{"formula": "BiInS2", "sg": "No. 193", "xc": "r2SCAN+rVV10", "magnetic moment per atom [μB/atom]": 0.0}
{"formula": "Bi4CuSnIr7Se11", "sg": "R3", "xc": "HSE06 hybrid DFT", "calculated min. direct gap [eV]": 1.36}
{"formula": "Nb2ZnAl5", "sg": "P4/mmm", "case": "(100) surface", "xc": "r2SCAN meta-GGA", "specific surface energy [J m-2]": 2.1}
{"formula": "tetragonal dimolybdenum nitride", "xc": "r2SCAN, from the Fermi surface", "⟨ħω_p⟩ [eV]": 5.24}
{"formula": "PtSi2", "sg": "No. 225", "case": "(110) face", "xc": "r2SCAN meta-GGA", "specific surface energy [J m-2]": 0.9}
{"formula": "wulfenite (lead molybdenum oxide)", "sg": "No. 88", "case": "(112) face", "xc": "r2SCAN meta-GGA", "specific surface energy [J m-2]": 0.3}
{"formula": "ReRuOs", "sg": "Ama2", "case": "(013) surface", "xc": "r2SCAN meta-GGA", "specific surface energy [J m-2]": 3.4}
{"formula": "Lu4O12Zr3", "sg": "No. 2", "xc": "Boltzmann equation in r2SCAN", "wave-like tunneling fraction of the lattice thermal conductivity at room temperature from the Boltzmann transport equation with r2SCAN [%]": 9.92, "lattice thermal conductivity anisotropy ratio κ_max/κ_min at room temperature (BTE, r2SCAN)": 1.35, "300 K lattice thermal conductivity (LTC) in the lowest-κ direction from r2SCAN Boltzmann transport calculations [W/mK]": 4.17, "mean phonon Γ/ω at room temperature (r2SCAN BTE) [%]": 2.44, "directionally averaged lattice thermal conductivity κL at room temperature from the r2SCAN phonon BTE [W/mK]": 4.92}